First-principles data

| Compound | Space group | Case | Method | Remark | Result | experiment |
|---|---|---|---|---|---|---|
| BaSrPb2O6 | P4/mmm | - | MACE-MPA-0 (machine-learned potential) | - | cell volume per atom 16.1 Å³ per atom | - |
| silicon(IV) oxide (SiO2) | #46 | +1.5% [001]/[100] shear strain | non-SCC DFTB (tight binding) | - | E_strained − E_unstrained 0.254 meV atom⁻¹; shearing stress 0.320 GPa | - |
| Ni3Si | Pm-3m | - | GFN1-xTB (tight binding) | - | cell volume per atom 12.7 Å³ per atom | - |
| Zn4S3Se | #156 | +2% strain along [0001], no Poisson relaxation | DFT-PBE | - | hole effective mass (harmonic mean over directions) 0.385 m0 | - |
| wurtzite aluminum monophosphide | #186 | - | LAK | - | modulus of rigidity (Hill average) 55.09 GPa; VRH-averaged elastic modulus E 137.3 GPa; second-order elastic constant C11 171.1 GPa; second-order elastic constant C12 57.79 GPa; second-order elastic constant C13 40.36 GPa | - |
| VSe2 | - | sheet, on the lattice of NbSe2 | DFT-PBEsol | - | largest local spin magnetic moment μ_spin 0.961 μ_B | - |
| ReVS2Te2 | #187 | P = 1 GPa | rev-vdW-DF2 | - | calculated bandgap energy 0.00 eV | - |
| CrMoC2 | #164 | - | MACE-MPA-0 (machine-learned potential) | - | formation energy per atom 0.04 eV per atom | - |
| Hf2LaNaO6 | #121 | - | SevenNet-l3i5 (machine-learned potential) | - | cell volume per atom 13.5 Å³ per atom | - |
| sodium metaniobate (NaNbO3) | #160 | - | PBE+D2 | - | average ε_∞ 5.131; long-wavelength index of refraction (isotropic average) 2.265; birefringence n_∥ − n_⊥ relative to the optic axis -0.107 | - |
| tin monocarbide (SnC) | #186 | - | DFT (r2SCAN) | - | cell volume per atom 16.1 Å³ per atom | - |
| Ti4AlN3 | P63/mmc | - | DFT (r2SCAN) | - | formation energy per atom -1.65 eV per atom | - |
| magnesium metastannate (MgSnO3) | #155 | uniaxially strained by -1.2% along [11-20] | HSE06@PBE | - | calculated smallest valence-to-conduction band gap at the same k-point 4.052 eV | - |
| ScGaAlInO6 | R3 | +1.5% uniaxial strain along [0001] | DFT (LDA) | - | average lateral strain -0.360 % | - |
| NiPdRh4S8 | F-43m | at 3 GPa | DFT-PBE | - | calculated bandgap energy 0.00 eV | - |
| Sn2AgLi | #164 | - | DFT-PBEsol | - | density of electronic states g(E) within roughly 0.2 eV on either side of the Fermi level 0.383 states/eV per atom; mean carrier speed at the Fermi energy 9.321 10⁵ m/s | - |
| Li2ZnSnS4 | I-4 | - | SevenNet-0 (machine-learned potential) | - | formation energy per atom -0.91 eV per atom | - |
| beta-indium(II) selenide | #194 | (0001) biaxial strain, ε = +1.6% | PBE+D3 | - | min. optical phonon freq. at Γ (imag. as negative) 19.74 cm⁻¹ | - |
| TiBi2MgO6 | #146 | (0001) biaxial strain, ε = -0.8% | DFT (LDA) | - | effective mass of electrons 0.89 m0 | - |
| lithium bisulfide (LiHS) | #54 | - | SevenNet-0 (machine-learned potential) | - | formation energy per atom -0.79 eV per atom | LiHS (phase not stated): formation enthalpy = -254.4 kJ/mol, or -0.8789 eV/atom |
| AuPtFe6 | #123 | - | DFT (r2SCAN) | doubtful: it includes the strain energy of another functional's geometry | formation energy per atom -0.01 eV per atom | - |
| PtK2C2 | #164 | - | DFT-PBEsol | - | cell volume per atom 23.2 Å³ per atom | - |
| Al2YBO6 | #155 | - | MACE-MPA-0 (machine-learned potential) | - | formation energy per atom -2.77 eV per atom | - |
| B2 FeCo | #221 | - | MEAM (force field) | - | longitudinal sound speed in the polycrystalline material 6.321 km s⁻¹; polycrystalline shear wave velocity 3.191 km s⁻¹; Debye temperature Θ_D from the average sound velocity 469.5 K | - |